First-principles data

formula	space group	case	lab value	functional	remark	result
Sr6ZrO8	Fm-3m	at 8 GPa	-	hybrid DFT (HSE06)	-	computed direct band gap 5.472 eV
Ba3LaO4	I4/mmm	-	-	OFR2	-	density of states within about 0.2 eV of the Fermi energy 0.241 states/eV per atom
TaAs2	P6422	-	-	DFT (r2SCAN)	-	density of states within about 0.2 eV of the Fermi energy 0.516 states/eV per atom; Hill shear modulus 49.38 GPa; E_Hill 134.0 GPa; single-crystal elastic constant C11 273.5 GPa; single-crystal elastic constant C12 72.92 GPa; single-crystal elastic constant C13 132.9 GPa
Ba4Pt2ZnCuSb4	Imm2	-3% uniaxial strain along [001]	-	optB88-vdW	-	computed electronic band gap 0.00 eV
Ca3Sn2PbTe6	C2/m	+1% biaxial strain in the (001) plane, other dimensions held	-	hybrid DFT (HSE06)	-	min. optical phonon freq. at Γ (imag. as negative) -47.23 cm-1
CsGeH3	R3m	-	-	vdW-DF-cx	-	hole conductivity effective mass (directional harmonic mean) 0.387 m_0
ScAl4As5	I-4	-	-	revTPSS	doubtful	electron effective mass 0.55 m_0
MnS	I-4m2	-	MnS (α, Fm-3m): ordered moment = 5 μB (for Mn, 4.2 K)	hybrid DFT (HSE06)	-	largest single-site spin moment (m_max) 4.442 Bohr magnetons